Calculated properties

[HSE06 on r2SCAN geometries] amorphous form of InGaZnO4, In atom (bonded to 6 O at 2.16 to 2.23 Å), quenched structure 2, no defects (remark: such values missed their lab check, which had only other elements; a learned potential made the glass; the sign means little, as η is near 1): ¹¹⁵In C_Q = 78 MHz